First-principles data

Crystal, Symmetry, Case, Functional, Result
Al2Cu, P-3m1, "neutral C interstitial, 27 atoms/cell", PBE+D3(BJ), density of states within about 0.4 eV of the Fermi level 0.286 states/eV per atom
MoWS3Se, P3m1, "neutral W-on-Mo antisite (next to 6 S), 36-atom cell", r2SCAN+D3(BJ), mean outward shift of the defect site's first shell of neighbours -0.003 Å; largest shift of a host atom 0.006 Å
TiIrO4, Cmmm, "(100) surface plane, slab thickness = 9.6 Å", DFT (PBEsol), work function 5.93 eV
Pb3SSeTe, P3m1, "(11-20) surface plane, slab thickness = 4.4 Å", HSE06 hybrid DFT, electron affinity 3.09 eV
LaY3Ge2I4, Pm, -, PET-OMAD-S+D3(BJ) (machine-learned potential), volume 30.4 Å³/atom
B20 NiSi, P213, "neutral vacancy on the Ni sublattice, nickel-rich, 32 atoms/cell", DFT (PBEsol), formation energy 1.17 eV
YAl3P3N, Cm, -, DFT (PBEsol), electron effective mass 0.47 m_e
HfTiO4, P21, "(001) surface plane, slab thickness = 15.1 Å", MS2, ionization potential 4.48 eV
Cu2SnMoS6, R3, -, DFT (PBE), density of states within about 0.4 eV of the Fermi level 0.396 states/eV per atom
Mg7ZnS8, P3m1, -, DFT (PBE), formation energy -1.34 eV/atom
SrNb3O6, R3m, -, AM05, theoretical band gap 0.00 eV
FeCo4, I4/mmm, "(110) surface plane, slab thickness = 7.1 Å", DFT (PBE), surface energy 2.46 J/m2